Au incorporated on the Cu sublattice (AuCu) in Ir$_4$Cu$_3$CaO$_{12}$ (space group #204) (1 out of 6) was studied in HSE06, where its energy of substitution equals 1.4 eV.